Computed values

[HSE06] TaNi6Sn (space group P4/mmm), on the lattice of TaPt6Sn: calculated electronic band gap = 0.0 eV
[r2SCAN+D3(BJ)-ATM] ZnCdBe2Se4 (space group P3m1, trigonal): calculated electronic band gap = 1.8 eV
[optB88-vdW+U] CrSnO2 (space group P63/mmc), +1.5% biaxial strain in the (11-20) plane, other dimensions held: calculated electronic band gap = 0.0 eV
[PBEsol] TaSnSe2 (space group P-6m2), -1.5% uniaxial strain along [1-100]: calculated electronic band gap = 0.0 eV
[MGGAC] SnThLi2Se4 (space group P2/m, monoclinic), -2% biaxial strain in the (001) plane: calculated electronic band gap = 0.9 eV
[HSE06] MgP2O6 (space group P-31m, trigonal), on the lattice of MgAs2O6: calculated electronic band gap = 5.7 eV
[HSE06] CsI2 (space group C2/m), +2% biaxial strain in the (100) plane: calculated electronic band gap = 2.4 eV
[r2SCAN] Sc3K3Te5Se (space group Cm, monoclinic): calculated electronic band gap = 1.2 eV